{"compound": "cubic Laves phase Rh2Sr", "method": "DFT (r2SCAN)", "energy of formation [eV/atom]": -0.28}
{"compound": "B2GaLi3O6", "space_group": "No. 2", "method": "DFT (r2SCAN)", "energy of formation [eV/atom]": -2.43}
{"compound": "Ba4C4F2MgN8", "space_group": "No. 14", "method": "DFT (r2SCAN)", "energy of formation [eV/atom]": -1.44}
{"compound": "LaY2Pt", "space_group": "Pnma", "method": "DFT (r2SCAN)", "energy of formation [eV/atom]": -0.72}
{"compound": "LiNbO3-type FeInO3", "space_group": "No. 161", "method": "r2SCAN+U", "energy of formation [eV/atom]": -1.79}
{"compound": "Be3Te4Zn", "space_group": "No. 215", "method": "DFT (r2SCAN)", "energy of formation [eV/atom]": -0.47}
{"compound": "LiAgGa2Se4", "space_group": "I-4", "method": "r2SCAN+rVV10", "energy of formation [eV/atom]": -0.78}
{"compound": "P2-type CoNaO2", "method": "DFT (r2SCAN)", "energy of formation [eV/atom]": -1.57}
{"compound": "MnPd6Bi", "space_group": "P4/mmm", "method": "DFT (r2SCAN)", "energy of formation [eV/atom]": -0.31}
{"compound": "Fe9O16Ti3", "space_group": "No. 2", "method": "r2SCAN+U", "energy of formation [eV/atom]": -2.10}
{"compound": "AgIn3Sb2Te2", "space_group": "No. 115", "method": "r2SCAN+rVV10", "energy of formation [eV/atom]": -0.26}
{"compound": "In2K2O6Sn", "space_group": "No. 63", "method": "DFT (r2SCAN)", "energy of formation [eV/atom]": -1.86}